According to r²SCAN+rVV10, Sb3AsS6 in P-1 has a calculated density of 4.12 g/cc, a decomposition energy (negative if stable) of 26 meV atom⁻¹ and a cohesive energy of 3.25 eV/atom.
According to r²SCAN, Lu2NiSn6 in Cmmm has a calculated density of 8.86 g/cc, a cohesive energy of 4.05 eV/atom and an electronic density of states at the Fermi level N(EF) of 0.31 per eV per atom.
In the lab, CuCr2O4 (tetragonal spinel, I41/amd) shows a density of 5.4 g/cm³. According to GGA-PBE, cubic spinel CuCr2O4 has a calculated density of 5.26 g/cc, a decomposition energy (negative if stable) of 30 meV atom⁻¹, a cohesive energy of 5.07 eV/atom and an electronic density of states at the Fermi level N(EF) of 0.84 per eV per atom.
According to r²SCAN+U, NiTe6O13 in R-3 has a calculated density of 6.01 g/cc and a decomposition energy (negative if stable) of 7 meV atom⁻¹.
At the optB86b-vdW level, Ge5Sb2Te5 in P3m1 shows a calculated density of 6.13 g/cc.
According to r²SCAN, ScPd2B in P6_222 has a calculated density of 7.50 g/cc, a decomposition energy (negative if stable) of 150 meV atom⁻¹, a cohesive energy of 5.28 eV/atom and an electronic density of states at the Fermi level N(EF) of 0.19 per eV per atom.
According to r²SCAN, P2TeO7 in P1 has a calculated density of 3.70 g/cc, a decomposition energy (negative if stable) of 7 meV atom⁻¹ and a cohesive energy of 4.78 eV/atom.
At the r²SCAN+D4 level, SiCH5Br in Cmc2_1 shows a calculated density of 1.68 g/cc and a decomposition energy (negative if stable) of 28 meV atom⁻¹.